First-principles data

Task: estimate the DFT-PBEsol result for NaSr2SiI [P4mm] (+1% [001] uniaxial strain).
Answer: average Poisson strain -0.038 %

Q: What does rev-vdW-DF2 give for Sn3Si3C4Ge2 [P3m1] (-3% [1-100] uniaxial strain)?
A: The average Poisson strain is 0.611 %.

Q: What does DFT-PBEsol give for AuAg3In4 [P3m1] (+1.6% [0001] uniaxial strain)?
A: The average Poisson strain is -0.734 %.

Q: What does DFT-PBEsol give for Sr5Bi3 [P6_3/mcm] (+0.75% [1-100] uniaxial strain)?
A: The average Poisson strain is -0.178 %.

Q: What does DFT-PBEsol give for hexagonal diamond elemental silicon [P6_3/mmc] (+2.4% [1-100] uniaxial strain)?
A: The average Poisson strain is -0.457 %.

Q: What does DFT-PBE give for TiMoCN [P3m1] (-1% [1-100] uniaxial strain)?
A: The average Poisson strain is 0.201 %.

Q: What does DFT-PBEsol give for MnTe (manganese(II) telluride) [Cmcm] (-1% [010] uniaxial strain) (remark: doubtful: the cell may not be fully relaxed)?
A: The average Poisson strain is 0.389 %.

Task: estimate the DFT-PBE result for SrAu5 [P6/mmm] (+0.75% [0001] uniaxial strain).
Answer: average Poisson strain -0.274 %

Q: What does DFT-PBE give for Nb2MnCoSb2 [R3m] (+3% [11-20] uniaxial strain)?
A: The average Poisson strain is -0.845 %.

Q: What does DFT-PBEsol give for LiBiCl6 [R-3] (+2% uniaxial strain along [0001])?
A: The average Poisson strain is -0.733 %.

Task: estimate the DFT (LDA) result for ordered AlP0.5As0.5 [P3m1] (+1% [0001] uniaxial strain).
Answer: average Poisson strain -0.211 %

Q: What does PBE+D3(BJ) give for trigonal elemental selenium [P3_221] (-0.75% [11-20] uniaxial strain)?
A: The average Poisson strain is 0.169 %.

Q: What does DFT-PBE give for Mn3CoSi4 [R3] (-1% [0001] uniaxial strain)?
A: The average Poisson strain is 0.233 %.

Q: What does DFT-PBE give for NbMoN2 [P-3m1] (+3% [0001] uniaxial strain)?
A: The average Poisson strain is -0.662 %.

Task: estimate the DFT-PBE result for InAlNSb [P3m1] (+2% [0001] uniaxial strain).
Answer: average Poisson strain -0.533 %

Task: estimate the DFT-PBE result for chalcopyrite copper indium selenide (+1% [001] uniaxial strain) (remark: doubtful).
Answer: average Poisson strain -0.388 %

Q: What does PBE+D3(BJ) give for In3GaTe2Se2 [P3m1] (+1.6% [11-20] uniaxial strain)?
A: The average Poisson strain is -0.426 %.

Task: estimate the DFT-PBEsol result for PbSiS3 [R3c] (-2% [0001] uniaxial strain).
Answer: average Poisson strain 0.424 %

Q: What does DFT-PBE give for NaLiTa2O6 [R3] (+1.5% [0001] uniaxial strain)?
A: The average Poisson strain is -0.375 %.

Task: estimate the PBE+D3(BJ) result for Mo2S2SeTe [P3m1] (-2% uniaxial strain along [11-20]).
Answer: average Poisson strain 0.350 %

Q: What does DFT-PBE give for zircon-type ZrSiO4 (-1.5% [110] uniaxial strain)?
A: The average Poisson strain is 0.537 %.

Q: What does DFT-PBE give for GaAlNAs [R3m] (-1% [0001] uniaxial strain)?
A: The average Poisson strain is 0.274 %.

Q: What does DFT (r2SCAN) give for tetragonal potassium hexachlorostannate(IV) (-3% [001] uniaxial strain)?
A: The average Poisson strain is 1.187 %.

Q: What does rVV10 give for WMoSTe3 [P3m1] (+1.2% [1-100] uniaxial strain)?
A: The average Poisson strain is -0.286 %.